Computed values

RbLi2LaCl6 [R-3]
functional: PBEsol
computed E$_{g}$^dir: 4.946 eV